Simulation summary

## the transition state of the gas-phase reaction HfI4 + Si(CH3)(OSiH3)3 → Hf(CH3)I3 + SiI(OSiH3)3, singlet path; second reactant: a molecular model of a methyl; surface modeled: a low-k organosilicate
ωB97X-D3(BJ) results
remark: another of the model's groups binds in the highest saddle, which may lie too low
Mayer bond order for the additional inter-reactant Hf-O bond: 0.35
Hirshfeld charge of the first reactant fragment: 0.04 e